Crystal; Symmetry; System; Functional; Remark; Result
hafnium triselenide; P21/m; Bi incorporated on the Se sublattice (BiSe) (site 2 of 3), 1 out of 24; rVV10; -; average DOS within approximately ±0.4 eV of the Fermi level 0.230 states/eV per atom
ZrCoSi; P21/m; As incorporated on the Si sublattice (AsSi) (next to 3 Co and 6 Zr), 1 out of 12; r2SCAN+rVV10; doubtful: it includes the strain energy of another functional's geometry; ΔE_sub -0.5 eV
Nb5Sn; Cmmm; -; MACE-MPA-0 (machine-learned potential); without LO-TO splitting; ω_max(Γ) 214 1/cm
(11-20)-oriented CrWCN surface; P3m1; film 8.4 angstroms in thickness; optB86b-vdW; -; workfunction 4.8 eV
LaPdGa; P-6m2; -; TM; -; average DOS within approximately ±0.4 eV of the Fermi level 0.793 states/eV per atom
TaNi3; P63/mmc; -; DFT (PBEsol); -; average DOS within approximately ±0.4 eV of the Fermi level 0.517 states/eV per atom
Bi2O2BrI; P4mm; sheet, 1 layer; r2SCAN+D3(BJ); -; calculated E_g^dir 2.458 eV
Sb2SeTe2; P21/m; free-standing 2D crystal, 1L nanosheet; TASK; -; ionization energy 5.2 eV
(110)-oriented Co3Pt4Cu surface; P4/mmm; film 9.5 angstroms in thickness; MACE-MPA-0 (machine-learned potential); -; specific surface energy 2.0 J/m2
Zr3Ir2PdAl3; -; (10-10) film, about 12 Å thick (on the ordered crystal's own axes), with Ti for the outermost Zr; DFT-LDA; -; average DOS within approximately ±0.2 eV of the Fermi level 0.675 states/eV per atom
Heusler HfNi2Al; -; neutral vacancy on the Al sublattice (VAl), 32-atom simulation cell, with respect to the elemental phases; DFT (PBEsol); -; E_f 3.3 eV
RuIrNi2Al4; R-3m; -; hybrid DFT (HSE06); -; average DOS within approximately ±0.4 eV of the Fermi level 0.381 states/eV per atom